DFT results

NbWS2Se2 (P-6m2) / PBE+D3(BJ) (remark: doubtful) / DOS within ~0.4 eV of E_F: 0.422 states/eV per atom